According to DFT (PBEsol), CuAu-I ordered InGaAs2 (P-4m2) has a volume of 25.4 Å³/atom. According to r²SCAN+D4, In2O3 (C2/m) (+2% biaxial strain in the (100) plane) has an electron band mass of 0.18 m_e. In experiments on unstrained In2O3 (Ia-3), the electron mass is 0.3 m_e (density-of-states).